Simulation summary

Compound & Space group & System & Theory & Remark & Calculated direct band gap [eV] & experiment \\
\hline
O$_5$Sr$_2$Zn$_3$ & - & thin (010)-oriented layer, about 8 Å thick (on the ordered crystal's own axes), with Mg for the outermost Zn & HSE & - & 3.369 & - \\
ordered Hf$_{0.75}$Ti$_{0.25}$SSe & Cm & 2D sheet, 2 layers & HSE06+D3 & - & 1.013 & - \\
(11-20) AgCaF$_3$ surface & R3c & 8.9 Å film & HISS & - & 5.137 & - \\
BeO & F-43m & (110) surface, 5.4 Å film & HSE & - & 7.226 & bulk BeO (P63mc): band gap = 10.6 eV \\
AuAg2SiSe4 & I-42m & (100) surface, 11.5 Å film & HSE & - & 0.441 & - \\
(110) Ba$_2$Se$_3$ surface & I4$_1$md & 12.8 Å film & HSE & - & 2.058 & - \\
CsRbY2Se4 & P-6m2 & (11-20) surface, 10.4 Å film & N12-SX & - & 2.752 & - \\
CuAlSeTe & Cc & (010) surface, 12.2 Å film & HSE & - & 2.468 & - \\
ordered Sc$_{0.25}$In$_{0.25}$Ga$_{0.5}$N & C2/m & - & HSE03 & - & 2.903 & - \\
CuSe$_3$TlZr & Cmcm & - & HISS+SOC & - & 1.366 & - \\
(100) CaNRhSi surface & P4/nmm & 3.9 Å film & GGA-PBEsol & doubtful: the gap is so narrow that the bands may be crossed or inverted & 0.313 & - \\
(11-20) ordered Na$_{0.5}$Li$_{0.5}$BeAs surface & P-3m1 & 3.8 Å film & TASK & - & 3.027 & - \\